Calculated properties

gas-phase reaction Si3H8 + NH3 → SiH2(SiH3)(NH2) + SiH4; ωB97M(2)//PBE0-D3(BJ) (remark: not checked against measurements; the barrier from the reactants' complex may be much higher); activation enthalpy at 298 K (one step, from separated reactants) 156.2 kJ/mol
abstraction TiBr4(g) + H(g) → TiBr3(g) + HBr(g); PW6B95-D3(BJ)//ωB97X-D3(BJ) (remark: the same calculation in ωB97M-V missed its lab check on activation energies); activation enthalpy at 298 K (from separated reactants, doublet path) 12.3 kJ/mol
gas-phase reaction B(OiPr)3 + H2O → B(OH)(OiPr)2 + iPrOH; ωB97M(2)//PBE0-D3(BJ) (remark: not checked against measurements; the barrier from the reactants' complex may be much higher); activation enthalpy at 298 K (one step, from separated reactants) 94.0 kJ/mol
the gas-phase reaction IrCl3 + NH3 → IrCl2(NH2) + HCl; r²SCAN-D4//PBE0-D3(BJ) (remark: not checked against measurements; the products need a change of spin; the barrier from the reactants' complex may be much higher); activation enthalpy at 298 K (one step, from separated reactants) 4.0 kJ/mol
gas-phase reaction Cu(iPr-amd) → Cu(CH3) + CH3CH(CH3)NC(CH3)NCHCH3, iPr-amd: N,N'-diisopropylacetamidinate; CCSD(T)//PBE0-D3(BJ) (remark: the same calculation in ωB97M-V missed its lab check on main-group barriers; the saddle lies below the separated products); activation enthalpy at 298 K (one step) 82.2 kJ/mol
the gas-phase ligand exchange ScBr3 + SiH2Cl2 → ScBr2Cl + SiH2BrCl; PBE0-D3(BJ)//ωB97X-D3(BJ) (remark: not checked against measurements; the saddle lies below the separated products); activation enthalpy at 298 K (from separated reactants, singlet path) 4.1 kJ/mol
gas-phase reaction Sc(iBu)3 → ScH(iBu)2 + Me2C=CH2; ωB97M-V//PBE0-D3(BJ) (remark: not checked against measurements; the saddle lies below the separated products); activation enthalpy at 298 K (one step) 64.9 kJ/mol; Gibbs energy of activation at 298 K and 1 bar (one step) 66 kJ/mol; Gibbs energy of activation at 500 K and 1 bar (one step) 67 kJ/mol; Gibbs energy of activation at 700 K and 1 bar (one step) 67 kJ/mol
gas-phase reaction SiH2I2 + HF → SiH2FI + HI; r²SCAN-D4//PBE0-D3(BJ) (remark: not checked against measurements; the barrier from the reactants' complex may be much higher); activation enthalpy at 298 K (one step, from separated reactants) 86.9 kJ/mol
gas-phase formation of Zn(C2H5)Cl and C2H6 from Zn(C2H5)2 and HCl by protonolysis; PBE0-D3(BJ)//ωB97X-D3(BJ) (remark: the same calculation in ωB97M-V missed its lab check on activation energies); activation enthalpy at 298 K (from separated reactants, singlet path) 7.6 kJ/mol
reaction of NbF5 with SiH4 to form Nb(SiH3)F4 and HF in the gas phase; CCSD(T)//ωB97X-D3(BJ) (remark: not checked against measurements; its basis overbinds saddles with such heavy atoms, so the barrier is probably too low); activation enthalpy at 298 K (from separated reactants, singlet path) 173.1 kJ/mol
the gas-phase reaction Al(NMe2)3 + H2O → Al(NMe2)2(OH) + HNMe2; PBE0-D3(BJ) (remark: not checked against measurements; the saddle lies below the separated products; the reactants first form a complex; the barrier from the reactants' complex may be much higher); activation enthalpy at 298 K (one step, from separated reactants) -55.5 kJ/mol; activation entropy at 298 K and 1 bar (one step, from separated reactants) -143 J/(mol K)
the gas-phase reaction Al(N(CH3)2)2I → AlH(N(CH3)2)I + CH3NCH2; RPBE//PBE0-D3(BJ) (remark: the same calculation in ωB97M-V missed its lab check on main-group barriers); activation enthalpy at 298 K (one step) 150.2 kJ/mol
gas-phase reaction Sn(OMe)4 + HF → SnF(OMe)3 + MeOH; PBE0-D3(BJ) (remark: not checked against measurements; the saddle lies below the separated products; the reactants first form a complex; the barrier from the reactants' complex may be much higher); activation enthalpy at 298 K (one step, from separated reactants) -39.3 kJ/mol; activation entropy at 298 K and 1 bar (one step, from separated reactants) -148 J/(mol K)
gas-phase reaction AsMe3 + NH3 → AsMe2(NH2) + CH4; ωB97M(2)//PBE0-D3(BJ) (remark: not checked against measurements; the barrier from the reactants' complex may be much higher); activation enthalpy at 298 K (one step, from separated reactants) 261.9 kJ/mol
gas-phase reaction MoO2Br2 + cyclo[NHSiH2NHSiH2] → MoO2(cyclo[NSiH2NHSiH2])Br + HBr, second reactant: a molecular model of a silazane ring of two Si; surface modeled: silicon nitride; PBE0-D3(BJ)//ωB97X-D3(BJ) (remark: not checked against measurements; a structure keeps a stray imaginary mode); activation enthalpy at 298 K (from separated reactants, singlet path) 37.3 kJ/mol
bimolecular oxidative-addition reaction between PtCl2(CO)(g) and NH3(g) producing PtH(NH2)Cl2(CO)(g); PW6B95-D3(BJ)//ωB97X-D3(BJ) (remark: the same calculation in ωB97M-V missed its lab check on activation energies); activation enthalpy at 298 K (from separated reactants, singlet path) 50.3 kJ/mol
gas-phase reaction Al(CH3CH(CH2)CH3)2(N(CH3)2) → Al(CH3CH(CH2)CH2)(CH3CH(CH2)CH3) + HN(CH3)2; rev-vdW-DF2//PBE0-D3(BJ) (remark: the same calculation in ωB97M-V missed its lab check on main-group barriers; the saddle lies below the separated products); activation enthalpy at 298 K (one step) 146.7 kJ/mol
vapor-phase conversion of NbF5 and SiH3 into NbF4 and SiH3F by an abstraction mechanism; PBE0-D3(BJ)//ωB97X-D3(BJ) (remark: the same calculation in ωB97M-V missed its lab check on activation energies); activation enthalpy at 298 K (from separated reactants, doublet path) -4.1 kJ/mol
the gas-phase reaction C6H5NH2 + cyclo[NHSiH2NHSiH2] → C6H5NHSiH2NHSiH2NH2, second reactant: a molecular model of a silazane ring of two Si; surface modeled: silicon nitride; PBE0-D3(BJ)//ωB97X-D3(BJ) (remark: not checked against measurements; a structure keeps a stray imaginary mode); activation enthalpy at 298 K (from separated reactants, singlet path) 53.1 kJ/mol
vapor-phase ligand metathesis of NbF5 with SiCl4 giving NbClF4 and SiCl3F; CCSD(T)//ωB97X-D3(BJ) (remark: not checked against measurements; its basis overbinds saddles with such heavy atoms, so the barrier is probably too low); activation enthalpy at 298 K (from separated reactants, singlet path) 58.5 kJ/mol
O-transfer channel of the gas-phase MoI4 + N2O reaction leading to MoOI4 + N2; PBE0-D3(BJ)//ωB97X-D3(BJ) (remark: the same calculation in ωB97M-V missed its lab check on activation energies; spin-contaminated); activation enthalpy at 298 K (from separated reactants, singlet path) 140.5 kJ/mol
gas-phase reaction AlH2(OMe) → AlH + MeOH; ωB97M-V//PBE0-D3(BJ) (remark: not checked against measurements); activation enthalpy at 298 K (one step) 295.3 kJ/mol; Gibbs energy of activation at 298 K and 1 bar (one step) 293 kJ/mol; Gibbs energy of activation at 500 K and 1 bar (one step) 292 kJ/mol; Gibbs energy of activation at 700 K and 1 bar (one step) 291 kJ/mol
gas-phase silylation Co(acac)2 + SiH4 → Co(SiH3)(acac) + Hacac, Hacac: acetylacetone (enol), acac: acetylacetonate; PW6B95-D3(BJ)//ωB97X-D3(BJ) (remark: not checked against measurements; the saddle lies below the separated products); activation enthalpy at 298 K (from separated reactants, quartet path) 157.0 kJ/mol
gas-phase reaction WCl5 + SiH(OSiH3)3 → W(Si(OSiH3)3)Cl4 + HCl, second reactant: a molecular model of a hydride; surface modeled: silica; PBE0-D3(BJ)//ωB97X-D3(BJ) (remark: not checked against measurements; another of the model's groups binds in the highest saddle, which may lie too low; strong spin-orbit coupling is left out); activation enthalpy at 298 K (from separated reactants, doublet path) 82.6 kJ/mol
gas-phase reaction GaCl2(OiPr) → GaCl2(OH) + propene; r²SCAN-D4//PBE0-D3(BJ) (remark: not checked against measurements); activation enthalpy at 298 K (one step) 216.7 kJ/mol
gas-phase reaction MoO2(tBu-amd)2 + NH3 → MoO2(NH2)(tBu-amd) + HtBu-amd, tBu-amd: N,N'-di-tert-butylacetamidinato; ωB97M(2)//PBE0-D3(BJ) (remark: not checked against measurements; the barrier from the reactants' complex may be much higher); activation enthalpy at 298 K (one step, from separated reactants) 77.6 kJ/mol
gas-phase reaction SnCl3(NHEt) → SnHCl3 + HN=CHMe; r²SCAN-D4//PBE0-D3(BJ) (remark: not checked against measurements); activation enthalpy at 298 K (one step) 204.4 kJ/mol
the gas-phase reaction SiI(CH3)3 → Si(CH2)(CH3)2 + HI; rev-vdW-DF2//ωB97M-V (remark: the same calculation in ωB97M-V missed its lab check on main-group barriers; the saddle lies below the separated products); activation enthalpy at 298 K (one step) 254.3 kJ/mol
the gas-phase silylation TaF5 + Si2H6 → Ta(SiH3)F4 + SiH3F; PBE0-D3(BJ)//ωB97X-D3(BJ) (remark: not checked against measurements); activation enthalpy at 298 K (from separated reactants, singlet path) 98.1 kJ/mol
gas-phase reaction CH2CHI → C2H2 + HI; r²SCAN-D4//PBE0-D3(BJ) (remark: the same calculation in ωB97M-V missed its lab check on main-group barriers); activation enthalpy at 298 K (one step) 235.2 kJ/mol
the gas-phase silylation SiBr4 + Si2H6 → SiH3SiBr3 + SiH3Br; PW6B95-D3(BJ)//ωB97X-D3(BJ) (remark: not checked against measurements); activation enthalpy at 298 K (from separated reactants, singlet path) 227.9 kJ/mol
the gas-phase reaction InH2Et → InH + C2H6; PBE0-D3(BJ) (remark: not checked against measurements); activation enthalpy at 298 K (one step) 221.7 kJ/mol; activation entropy at 298 K and 1 bar (one step) 3 J/(mol K)